{"compound": "CsHg(PO₄)Xe", "space_group": "C2", "method": "r2SCAN+rVV10", "net moment [μB per atom]": 0.00}
{"compound": "Y₃Rh₄Si₄", "space_group": "I4̄3m", "method": "DFT-r2SCAN", "net moment [μB per atom]": 0.00}